Calculated properties

Calculations on (OH)_Se defect in isolated 1L 1T-ZrSe$_2$ with r2SCAN+rVV10 (remark: depends on the cell's size; one charge is never the lowest in HSE06 (negative U); such values missed their lab check) yield a transition level above valence band (0/-1) of 0.68 eV, a transition level below conduction band (0/-1) of 0.16 eV and a transition level relative to the vacuum level (0/-1) of -5.31 eV. Calculations on interstitial P in Dy2O3 (space group Ia-3) with G₀W₀@r2SCAN + r2SCAN relaxation energies (remark: a lower state may be missing; an unsure finite-size correction; the host's gap may be too narrow; not converged with the cell's size; not checked against measurements; 4f levels left out) yield a transition level above valence band (+3/+1) of 3.44 eV. Calculations on iridium replacing gallium in ZnInGaO$_4$ (space group #160) with HSE06 hybrid DFT (remark: spin-orbit coupling matters here, and is left out; less sure for a partly filled d or f shell; a charge may not be stable; the host's gap may be too narrow) yield a transition level above valence band (0/-1) of 3.00 eV and a transition level below conduction band (0/-1) of 0.03 eV. With r2SCAN+rVV10 with HSE06 band edges, we obtain for a carbon interstitial in ordered InAs$_{0.25}$P$_{0.75}$ (space group #215) (atomically ordered alloy) (remark: a lower state may be missing) a transition level above valence band (+1/0) of 0.54 eV and a transition level below conduction band (+1/0) of 0.60 eV. With r2SCAN with HSE06 band edges, we obtain for a chlorine interstitial in alpha-Al$_2$O$_3$ (space group #167) (remark: a lower state may be missing; the guest may have taken a host atom's site; the host's gap may be too narrow; the carriers probably lie mostly on the host's atoms) a transition level above valence band (+1/-1) of 3.85 eV and a transition level below conduction band (+1/-1) of 4.26 eV. Calculations on C atom adsorbed on the surface of a freestanding 1T-HfS$_2$ monolayer with HSE06 hybrid DFT (remark: the same atoms are lower as another defect; such values missed their lab check) yield a transition level above valence band (+2/+1) of 0.46 eV, a transition level below conduction band (+2/+1) of 1.72 eV, a transition level relative to the vacuum level (+2/+1) of -6.60 eV, a transition level above valence band (+1/0) of 0.98 eV, a transition level below conduction band (+1/0) of 1.20 eV and a transition level relative to the vacuum level (+1/0) of -6.08 eV. With DD-RSH-CAM, we obtain for sodium replacing aluminum in ordered Sc$_{0.125}$Al$_{0.875}$N (space group #8) (atomically ordered alloy, substitution at the 2a Wyckoff site, 4 neighbouring N atoms, average site–N distance 1.91 Å) (remark: a lower state may be missing; a charge may not be stable) a transition level above valence band (-1/-2) of 2.39 eV and a transition level below conduction band (-1/-2) of 3.62 eV. Calculations on As on Si's site in beta-Si3N4 (space group P63/m) (net spin 1 μB at charge -4 and 0 μB at charge -5) with HSE06 hybrid DFT (remark: it has rearranged away from the named sites; one charge is never the lowest (negative U); an unsure charge correction) yield a transition level above valence band (-4/-5) of 5.37 eV and a transition level below conduction band (-4/-5) of 0.39 eV. With r2SCAN with HSE06 band edges, we obtain for antimony replacing sulfur in zinc-blende ZnS (space group #216) (remark: a charge may not be stable; may be too deep; the host's gap may be too narrow; this method missed its lab check) a transition level above valence band (+2/+1) of 0.27 eV and a transition level below conduction band (+2/+1) of 3.11 eV. With HSE06 hybrid DFT, we obtain for chlorine replacing oxygen in bixbyite Y$_2$O$_3$ (remark: a lower state may be missing; the carriers may be the host's own; a charge may not be stable; the host's gap may be too narrow; this method missed its lab check) a transition level above valence band (0/-1) of 5.50 eV and a transition level below conduction band (0/-1) of 0.16 eV. Calculations on carbon replacing nitrogen in hexagonal GaN with DD-RSH-CAM (remark: this method missed its lab check) yield a transition level above valence band (+1/0) of 0.58 eV, a transition level below conduction band (+1/0) of 3.05 eV, a transition level above valence band (0/-1) of 1.20 eV and a transition level below conduction band (0/-1) of 2.43 eV. When GaN (P63mc) is measured, the defect level above the valence band is 0.29 eV (film, for C, donor level of C on N site, p-type Mg-doped, DLTS) and the defect level below the conduction band is 3.28 eV (for C, acceptor, C on N site related, n-type GaN, DLOS). When GaN (wurtzite, P63mc) is measured, the defect level above the valence band is 0.84 eV (for C, deep acceptor). Calculations on scandium replacing lanthanum in hexagonal La$_2$O$_3$ (most stable configuration of each charge state) with r2SCAN meta-GGA (remark: not checked against measurements) yield a transition level above valence band (0/-1) of 4.12 eV, a pressure coefficient of the transition level's height above the valence band (0/-1) of 10 meV/GPa and a pressure coefficient of the transition level's depth below the conduction band (0/-1) of -8 meV/GPa. With HSE06 hybrid DFT, we obtain for Ru on Ge's site in diamond-cubic Ge (space group Fd-3m) (remark: an unsure finite-size correction; spin-orbit coupling matters here, and is left out; less sure for a partly filled d or f shell; this method missed its lab check) a transition level above valence band (0/-1) of 0.57 eV and a transition level below conduction band (0/-1) of 0.19 eV. Calculations on a cobalt interstitial in m-ZrO$_2$ with r2SCAN with HSE06 band edges (remark: a lower state may be missing; less sure for a partly filled d or f shell; an unsure finite-size correction; the carriers may be the host's own; a charge may not be stable; the host's gap may be too narrow) yield a transition level above valence band (+4/+3) of 0.30 eV and a transition level below conduction band (+4/+3) of 4.90 eV. Calculations on C on Ga's site in zinc-blende GaP (space group F-43m) with DD-RSH-CAM (remark: not converged with the cell's size; a charge may not be stable; this method missed its lab check) yield a transition level above valence band (-1/-2) of 2.31 eV and a transition level below conduction band (-1/-2) of 0.00 eV. With HSE06 hybrid DFT, we obtain for free-standing 2H-WS$_2$ monolayer with C replacing one S atom and a neighbouring S atom missing from the same plane (remark: such values missed their lab check) a transition level above valence band (+1/0) of -0.21 eV, a transition level below conduction band (+1/0) of 2.58 eV, a transition level relative to the vacuum level (+1/0) of -6.33 eV, a transition level above valence band (0/-1) of 1.29 eV, a transition level below conduction band (0/-1) of 1.07 eV and a transition level relative to the vacuum level (0/-1) of -4.83 eV. With G₀W₀@r2SCAN + r2SCAN relaxation energies, we obtain for interstitial Cu in rhombohedral BaTiO3 (space group R3m) (remark: a lower state may be missing; less sure for a partly filled d or f shell; the host's gap is unsure; not converged with the cell's size; not checked against measurements) a transition level above valence band (+3/+2) of 1.12 eV and a transition level above valence band (+2/+1) of 2.55 eV. With dielectric-dependent range-separated hybrid r2SCAN, we obtain for C on S's site in free-standing monolayer GeS (puckered) (remark: the defect holds the carrier little better than the perfect sheet does; an unsure charge correction; such values missed their lab check) a transition level above valence band (+2/+1) of -0.28 eV, a transition level below conduction band (+2/+1) of 3.74 eV and a transition level relative to the vacuum level (+2/+1) of -6.42 eV. With r2SCAN meta-GGA, we obtain for N on O's site in amorphous In-Ga-Zn oxide (In:Ga:Zn = 1:3:2) (at an O site originally bonded to Ga at 1.86 Å, Ga at 1.89 Å, In at 2.19 Å) (remark: a learned potential made the glass; not checked against measurements, and a related check on crystals missed; one site in one model; includes a lasting rearrangement of the glass) a transition level above valence band (+1/-1) of 0.59 eV. With HSE06 hybrid DFT, we obtain for Li on Ga's site in beta-Ga2O3 (space group C2/m) (on the Ga site with 4 O neighbours at a mean 1.84 Å, net spin 2 μB at charge 0 and 1 μB at charge -1) a transition level above valence band (0/-1) of 1.35 eV and a transition level below conduction band (0/-1) of 2.86 eV. With r2SCAN meta-GGA, we obtain for silver replacing zinc in B4 ZnO (overall spin moment 2 μB when the defect charge is +1, 1 μB when it is 0) (remark: one charge would lose its carrier to a band; this method missed its lab check) a transition level above valence band (+1/0) of -0.08 eV and a transition level below conduction band (+1/0) of 1.34 eV. With HSE06 on r2SCAN geometries, we obtain for interstitial Cd in a-SiN:H with 20 at.% H (mean over the most stable site of each cell) (remark: not checked against measurements; the glass is a bond-switching model) a transition level above valence band (+2/0) of 2.11 eV. With G₀W₀@r2SCAN + r2SCAN relaxation energies, we obtain for a tantalum interstitial in α-AlF$_3$ (remark: a lower state may be missing; spin-orbit coupling matters here, and is left out; less sure for a partly filled d or f shell; a charge may not be stable; the host's gap may be too narrow; not converged with the cell's size; not checked against measurements) a transition level above valence band (0/-1) of 11.24 eV and a transition level above valence band (-1/-2) of 11.21 eV. With HSE06 hybrid DFT, we obtain for W on Zr's site in HfZrO4 (space group P21) (an ordered alloy) (remark: spin-orbit coupling matters here, and is left out; less sure for a partly filled d or f shell; a charge may not be stable; the carriers may be the host's own; the host's gap may be too narrow) a transition level above valence band (-3/-4) of 5.49 eV and a transition level below conduction band (-3/-4) of 0.25 eV. Calculations on ruthenium replacing boron in c-BN with HSE06 hybrid DFT (remark: less sure for a partly filled d or f shell; the host's gap may be too narrow) yield a transition level above valence band (+1/0) of 3.29 eV, a transition level below conduction band (+1/0) of 2.50 eV, a transition level above valence band (0/-1) of 4.46 eV, a transition level below conduction band (0/-1) of 1.33 eV, a transition level above valence band (-1/-2) of 5.40 eV and a transition level below conduction band (-1/-2) of 0.39 eV. With DD-RSH-CAM, we obtain for interstitial C in cubic Sc2O3 (space group Ia-3) (remark: a lower state may be missing; the host's gap may be too wide; this method missed its lab check) a transition level above valence band (+4/+2) of 3.67 eV, a transition level below conduction band (+4/+2) of 3.61 eV, a transition level above valence band (+2/+1) of 4.30 eV, a transition level below conduction band (+2/+1) of 2.98 eV, a transition level above valence band (+1/0) of 4.86 eV and a transition level below conduction band (+1/0) of 2.42 eV. With HSE06 hybrid DFT, we obtain for Zn on Si's site next to interstitial Cu in diamond cubic Si (space group Fd-3m) (in its lowest form at each charge) a transition level above valence band (0/-1) of 0.37 eV, a pressure coefficient of the transition level's height above the valence band (0/-1) of -5 meV/GPa and a pressure coefficient of the transition level's depth below the conduction band (0/-1) of -13 meV/GPa. Calculations on Ti_Mo with adjacent adsorbed H in monolayer 2H-MoSe$_2$ without substrate with r2SCAN+rVV10 (remark: the same atoms are lower as another defect; such values missed their lab check) yield a transition level above valence band (0/-1) of 0.58 eV, a transition level below conduction band (0/-1) of 0.99 eV and a transition level relative to the vacuum level (0/-1) of -5.00 eV. Calculations on boron replacing zinc in inverse spinel Zn$_2$SnO$_4$ (space group #91) (4a site, CN = 6 (O), d$_{avg}$ = 2.13 Å) with DD-RSH-CAM + a hydrogenic model with r2SCAN's band mass (remark: the host's gap may be too wide; this method missed its lab check) yield a transition level above valence band (+1/0) of 4.75 eV and a transition level below conduction band (+1/0) of 0.03 eV. Calculations on O interstitial in 2:1:3 (In:Ga:Zn) amorphous In-Ga-Zn oxide (site-averaged value) with HSE06 hybrid DFT (remark: a learned potential made the glass; not checked against measurements, and a related check on crystals missed) yield a transition level above valence band (0/-2) of 1.44 eV. With HSE06 hybrid DFT, we obtain for indium replacing silicon in 3C-SiC (space group #216) (remark: may be too deep; a less sure level; not checked against measurements) a transition level above valence band (0/-1) of 0.53 eV and a transition level below conduction band (0/-1) of 1.69 eV. Calculations on iron replacing yttrium in YAl$_3$N$_4$ (space group #8) (atomically ordered alloy) with HSE06 hybrid DFT (remark: less sure for a partly filled d or f shell; the host's gap may be too narrow; this method missed its lab check) yield a transition level above valence band (+1/0) of 0.67 eV, a transition level below conduction band (+1/0) of 3.07 eV, a transition level above valence band (0/-1) of 2.91 eV and a transition level below conduction band (0/-1) of 0.83 eV.